Computed values

Within ωB97M-V/SMD//B3LYP-D4 with no outer waters, the aqueous conversion of [Fe(C2H8N2)(H2O)4]²⁺ (octahedral, quintet, ligand bound by 2 amine N) to [Fe(C2H8N2)(H2O)3]²⁺ (trigonal bipyramidal, quintet, ligand bound by 2 amine N) (balanced by liquid water; ligand, in any protonation state: ethylenediamine) (remark: not checked against measurements) is found to have a Gibbs energy change under standard-state conditions at 25 °C of 16.1 kJ/mol.